Calculated properties

1. Sn3N4 (R-3m): BEEF-vdW frequency of the lowest Γ-point optical mode (negative values denote imaginary frequencies) -90.75 cm^-1
2. Li2IBr (I-42d): DFT-r2SCAN total (electronic + ionic) dielectric constant 4.9
3. ScIr2In (Fm-3m): AM05+SOC N(E) within ~0.2 eV of E$_{F}$ 0.191 states/eV per atom, avg. Fermi velocity v$_{F}$ 3.904 10⁵ m/s
4. Ca-Bi compound CaBi (P6$_{3}$/mmc), biaxially strained by -1.6% in the (0001) plane: MN12-SX N(E) within ~0.2 eV of E$_{F}$ 0.301 states/eV per atom, avg. Fermi velocity v$_{F}$ 8.539 10⁵ m/s
5. Hg4ZnS4Te (Imm2): DFT-PBEsol average volume per atom 25.6 Å³ per atom
6. MgLaSn2 (P4/mmm): DFT (LDA) (remark: doubtful) avg. Fermi velocity v$_{F}$ 6.027 10⁵ m/s
7. RhPt2Ge2 (P-3m1): SevenNet-l3i5 (machine-learned potential) heat of formation -0.37 eV per atom
8. CuTiGe (copper titanium germanide) (I4/mmm): DFT-PBEsol (ρλ)_ab 15.61 10⁻¹⁶ Ω m², bulk resistivity × MFP, c direction 21.23 10⁻¹⁶ Ω m², Poisson's ratio (Voigt–Reuss–Hill average) 0.268, longitudinal wave speed c$_{L}$ in a polycrystal 6.007 km/s, S-wave velocity of the polycrystalline material 3.382 km/s, Debye temperature from elastic constants 462.9 K
9. Al5P3BiSb (R3m), +5.4% shear strain between [1-100] and [0001]: DFT-r2SCAN frequency of the lowest Γ-point optical mode (negative values denote imaginary frequencies) 34.58 cm^-1
10. zinc-blende BeS (F-43m), -2% biaxial strain in the (111) plane: DD-r2SCANH computed E$_{g}$ 4.51 eV [measured: unstrained BeS (F-43m): band gap 5.5 eV]
11. In3Al4P4As3 (R3m): DFT-r2SCAN average volume per atom 23.7 Å³ per atom
12. Ca$_{2}$ZnO$_{3}$ (calcium zinc oxide) (Cmc2$_{1}$): TASK computed E$_{g}$ 4.42 eV
13. HfNbC (hafnium niobium carbide) (R3m), same cell size and shape as TiNbC: DFT-PBEsol N(E) within ~0.2 eV of E$_{F}$ 0.625 states/eV per atom, avg. Fermi velocity v$_{F}$ 3.988 10⁵ m/s, directionally averaged bare plasma frequency 4.984 eV, basal-plane Drude plasma energy ħω_p 4.817 eV, c-axis Drude plasma frequency 5.303 eV, orientationally averaged ρλ figure of merit 9.898 10⁻¹⁶ Ω m²
14. C16 Al$_{2}$Cu: OFR2 N(E) within ~0.4 eV of E$_{F}$ 0.320 states/eV per atom
15. Cs$_{2}$CaCd$_{2}$Se$_{4}$ (cesium calcium cadmium selenide) (C2/m): DFT (LDA) computed min. direct gap 1.321 eV
16. LaGaSe$_{2}$ (lanthanum gallium selenide) (P2$_{1}$): HISS+SOC average volume per atom 25.0 Å³ per atom
17. Nb-Rh-Pb compound NbRhPb (F$\bar{4}$3m): DFT-PBEsol average electron effective mass 0.21 m₀
18. Mg3CdTe4 (P-43m), -1% uniaxial strain along [111]: DFT-HSE06 average volume per atom 33.9 Å³ per atom
19. AlN (aluminum nitride), +0.5% uniaxial strain parallel to [0001]: DFT-PBEsol total energy per atom referenced to zero strain 0.254 meV/atom, axial stress under uniaxial loading (tensile positive) 1.565 GPa
20. BaAgSeF (P4/nmm), +3% uniaxial strain along [100]: DFT-PBEsol average volume per atom 21.7 Å³ per atom
21. ordered HgSe$_{0.75}$S$_{0.25}$ (Amm2), -4.5% uniaxial strain parallel to [010]: DFT-r2SCAN (remark: without LO-TO splitting) ω$_{max}$(Γ) 233 cm^-1
22. Sc-Ti-Fe compound ScTiFe$_{4}$ (F$\bar{4}$3m): r2SCAN+rVV10 (remark: doubtful) average volume per atom 13.8 Å³ per atom
23. Ba-Au-Sn compound BaAuSn (P6$_{3}$/mmc), biaxially strained by +0.75% in the (11$\bar{2}$0) plane: HSEsol computed E$_{g}$ 0.00 eV
24. V5Zn (Cmmm), on the lattice of V5Au: DFT-r2SCAN mean nearest-neighbour distance 2.511 angstrom, mean Zn-site bond distance (CN = 14) 2.822 angstrom